Computed values

| Compound | Symmetry | System | Functional | Valence band maximum below the vacuum level [eV] |
|---|---|---|---|---|
| Li₅NBr₂ | Immm | (010) surface plane, film 9.0 angstroms in thickness | HISS | 3.72 |
| La₂OS₂ | Cmc2₁ | (010) surface plane, film 7.6 angstroms in thickness | hybrid DFT (HSE06) | 5.32 |
| Li₂TeS₃ | P2₁/c | (010) surface plane, film 17.0 angstroms in thickness | DFT (r2SCAN) | 6.53 |
| hafnium germanate | Cmmm | (010) surface plane, film 9.9 angstroms in thickness | DFT (PBEsol) | 7.01 |
| GaAl₂AsSb₂ | Cm | (010) surface plane, film 4.2 angstroms in thickness | DFT (r2SCAN) | 5.41 |
| AgIBr₂ | C2/m | (100) surface plane, film 14.7 angstroms in thickness | sX-LDA | 6.54 |
| In₃Al₂N₄As | R3m | (112̄0) surface plane, film 5.3 angstroms in thickness | hybrid DFT (HSE06) | 5.32 |
| TlInF₃ | C2/m | (110) surface plane, film 16.7 angstroms in thickness | hybrid DFT (HSE06) | 6.28 |
| CaAl₂Te₄ | - | (100) film, ≈12-Å-thick layer with the outermost Te substituted by S, indices in the ordered crystal's lattice basis | hybrid DFT (HSE06) | 6.10 |
| CoPS | Pca21 | (100) surface, 10.7 Å film | DFT (r2SCAN) | 5.30 |
| thallium(III) selenide | C2/c | (010) surface plane, film 12.6 angstroms in thickness | hybrid DFT (HSE06) | 4.96 |
| BaCaCdAs₂ | Cmc2₁ | (100) surface plane, film 4.4 angstroms in thickness | DFT (PBEsol) | 2.62 |